Ga5N2As3 (space group Cm, monoclinic), neutral vacant As site (Va_{As}) (site 1 of 2), 30-atom cell | WC (remark: doubtful) | total magnetic moment per cell: 0.086 Bohr magnetons | maximum local spin moment: 0.019 Bohr magnetons
perovskite KMgF3 (space group Pm-3m, cubic), Bi-for-Mg substitution (Bi_{Mg}), 12.5% Bi | DFT-PBEsol | total magnetic moment per cell: 1 Bohr magnetons